Relaxed structures from a DFT study of As substituting for Si at the (111) twin boundary in MnP-type NiSi

They can include metastable forms and reference structures, such as a clean host or a free molecule. Learned potentials proposed many of the starting structures, and made any amorphous part.

A slab (AsNi120Si119), relaxed in r2SCAN with the first 42 atoms held:
240
Lattice="10.3848 6.2326 0 -7.9396 6.2326 0 0 0 37.08" pbc="T T F"
Si -6.46 6.604 17.323
Si -0.352 6.603 17.323
Si 5.756 6.603 17.323
Ni -4.723 5.061 17.432
Ni 1.385 5.062 17.432
Ni 7.494 5.061 17.432
Si -2.501 4.282 17.643
Si 3.607 4.282 17.643
Si 1.776 10.515 17.643
Ni 2.162 2.571 17.686
Si -0.055 3.265 17.675
Ni 0.33 8.804 17.686
Ni 6.438 8.804 17.686
Si -1.886 9.498 17.675
Si 4.222 9.498 17.675
Si -4.05 7.264 17.844
Si 2.059 7.263 17.844
Si 8.167 7.263 17.844
Ni 0.085 1.333 18.978
Ni -0.811 5.036 18.977
Ni 5.298 5.035 18.977
Ni -1.746 7.565 18.978
Ni 4.362 7.565 18.978
Ni 3.466 11.268 18.977
Si -4.04 7.27 20.108
Si 2.068 7.269 20.108
Si 8.176 7.269 20.108
Ni 2.168 2.575 20.275
Si -0.048 3.268 20.272
Si -2.494 4.283 20.309
Si 3.614 4.283 20.309
Ni 0.337 8.808 20.275
Ni 6.445 8.808 20.275
Si -1.879 9.5 20.272
Si 4.229 9.5 20.272
Si 1.783 10.516 20.309
Ni -4.713 5.064 20.511
Ni 1.395 5.064 20.511
Ni 7.504 5.064 20.511
Si -6.449 6.605 20.629
Si -0.341 6.605 20.629
Si 5.767 6.605 20.629
As 2.419 5.111 5.542
Ni -0.945 0.983 6.49
Ni 3.227 7.148 6.47
Ni -2.747 7.177 6.489
Ni 4.349 4.848 6.846
Ni -1.675 4.858 6.881
Ni 2.563 11.141 6.867
Si 0.508 5.257 7.146
Si -5.643 5.222 7.196
Si 6.555 5.232 7.152
Si 4.356 2.743 7.441
Si 0.739 1.914 7.521
Si -1.813 2.766 7.455
Si -1.098 8.174 7.506
Si 4.934 8.152 7.536
Si 2.52 9.034 7.472
Ni -3.967 3.62 7.619
Ni 2.197 3.623 7.614
Ni 0.337 9.879 7.603
Ni 7.102 7.351 7.837
Ni -5.055 7.336 7.886
Ni 1.054 7.366 7.871
Si -3.355 5.779 8.035
Si 8.831 5.821 8.048
Si 2.784 5.832 8.162
Ni -7.156 6.219 8.813
Ni -1.033 6.235 8.778
Ni 5.062 6.198 8.826
Ni -0.148 3.71 8.857
Ni 5.951 3.717 8.891
Ni 4.141 9.95 8.952
Si -4.014 4.03 9.797
Si 2.066 4.018 9.805
Si 0.255 10.259 9.785
Ni -2.256 2.537 9.896
Ni 3.841 2.538 9.905
Ni 2.021 8.767 9.92
Si -0.002 1.77 10.098
Si -5.487 6.986 10.122
Si 0.627 6.993 10.111
Si 6.744 6.996 10.102
Si -1.829 7.998 10.091
Si 4.286 7.982 10.122
Ni -3.241 6.229 10.292
Ni 8.978 6.221 10.312
Ni 2.874 6.223 10.378
Si -1.507 4.681 10.454
Si 4.59 4.662 10.493
Si 2.755 10.909 10.491
Ni -5.396 4.987 11.282
Ni 0.708 5.003 11.283
Ni 6.819 5 11.267
Ni 1.69 2.497 11.536
Ni -0.143 8.739 11.522
Ni 5.971 8.737 11.533
Si -2.158 2.817 12.193
Si 3.942 2.813 12.204
Si 2.114 9.046 12.211
Ni -0.446 1.295 12.434
Ni -2.28 7.53 12.426
Ni 3.83 7.525 12.45
Si -3.673 5.76 12.589
Si 2.425 5.755 12.628
Si 8.537 5.758 12.599
Si -6.138 6.741 12.67
Si 6.076 6.748 12.668
Si -0.036 6.757 12.673
Ni -1.428 4.984 12.776
Ni 4.68 4.982 12.797
Ni 2.844 11.216 12.796
Si 0.279 3.455 13.023
Si -1.551 9.689 13.014
Si 4.555 9.684 13.028
Ni -3.557 3.762 13.729
Ni 2.548 3.752 13.744
Ni 0.715 9.991 13.738
Ni -4.41 7.503 13.988
Ni 1.695 7.508 13.997
Ni 7.806 7.509 13.983
Si -0.324 1.555 14.727
Si -2.155 7.79 14.722
Si 3.954 7.791 14.736
Ni -6.543 6.263 14.98
Ni -0.437 6.264 14.982
Ni 5.673 6.265 14.982
Si -1.844 4.518 15.079
Si 4.262 4.519 15.089
Si 2.431 10.751 15.087
Si -4.307 5.502 15.169
Si 1.797 5.501 15.176
Si 7.905 5.506 15.17
Ni 0.403 3.719 15.308
Ni -1.431 9.956 15.3
Ni 4.682 9.955 15.309
Si 2.115 2.197 15.481
Si 0.28 8.436 15.482
Si 6.395 8.435 15.477
Ni -1.718 2.548 16.216
Ni -3.547 8.779 16.218
Ni 2.559 8.781 16.221
Ni -2.575 6.267 16.492
Ni 3.534 6.267 16.495
Ni 9.642 6.267 16.494
Ni 9.657 6.271 21.448
Ni -2.562 6.269 21.454
Ni 3.545 6.27 21.456
Ni -1.708 2.553 21.735
Ni -3.538 8.783 21.736
Ni 2.572 8.782 21.733
Si 2.125 2.2 22.475
Si 0.298 8.429 22.475
Si 6.402 8.43 22.476
Ni 0.413 3.722 22.64
Ni -1.412 9.953 22.632
Ni 4.694 9.951 22.639
Si -4.301 5.504 22.773
Si 1.81 5.499 22.776
Si 7.916 5.508 22.768
Si -1.832 4.524 22.879
Si 4.276 4.524 22.868
Si 2.444 10.756 22.862
Ni -6.535 6.267 22.978
Ni -0.424 6.264 22.981
Ni 5.684 6.266 22.978
Si -0.313 1.56 23.216
Si -2.14 7.794 23.219
Si 3.965 7.79 23.223
Ni -4.397 7.505 23.962
Ni 1.714 7.494 23.959
Ni 7.813 7.503 23.962
Ni -3.554 3.76 24.213
Ni 2.555 3.763 24.207
Ni 0.724 9.995 24.199
Si 0.295 3.457 24.934
Si -1.534 9.694 24.922
Si 4.573 9.682 24.931
Ni -1.415 4.99 25.19
Ni 4.694 4.99 25.163
Ni 2.855 11.226 25.156
Si -3.659 5.758 25.341
Si 8.54 5.756 25.339
Si -6.11 6.735 25.289
Si -0.008 6.748 25.29
Si 6.091 6.747 25.299
Si 2.457 5.751 25.382
Ni -0.426 1.287 25.499
Ni -2.258 7.529 25.509
Ni 3.844 7.522 25.515
Si -2.153 2.809 25.72
Si 3.97 2.828 25.717
Si 2.128 9.051 25.698
Ni 1.72 2.498 26.414
Ni -0.128 8.747 26.428
Ni 5.963 8.717 26.462
Ni -5.359 4.972 26.661
Ni 0.742 4.98 26.693
Ni 6.838 4.993 26.687
Si 2.778 10.912 27.446
Si -1.497 4.663 27.501
Si 4.562 4.702 27.483
Ni -3.197 6.203 27.608
Ni 9.021 6.208 27.602
Ni 2.805 6.195 27.688
Si 0.05 1.732 27.818
Si 0.621 6.994 27.831
Si -1.788 7.961 27.842
Si -5.46 6.952 27.856
Si 6.78 6.96 27.882
Si 4.276 7.905 27.866
Ni -2.218 2.49 27.976
Ni 3.896 2.483 27.976
Ni 2.054 8.734 27.959
Si 2.193 4.012 28.158
Si -3.934 4.055 28.172
Si 0.331 10.286 28.177
Ni 6 3.726 28.939
Ni 4.189 9.971 28.896
Ni -0.104 3.7 29.006
Ni -7.176 6.194 29.22
Ni -1.058 6.199 29.22
Ni 5.108 6.167 29.176
Si -3.187 5.853 30.004
Si 8.988 5.937 29.992
Ni 0.924 7.546 30.005
Si 1.081 5.381 30.107
Ni -5.036 7.321 30.075
Ni 7.129 7.39 30.123
Si -1.8 2.849 30.331
Ni 2.203 3.474 30.288
Ni -3.949 3.606 30.336
Si 4.857 8.186 30.349
Si 2.537 9.053 30.278
Si 0.616 1.909 30.382
Si 4.372 2.762 30.382
Si -1.234 8.222 30.421
Ni 0.364 9.924 30.356
Si -5.511 5.2 30.572
Si 6.697 5.231 30.6
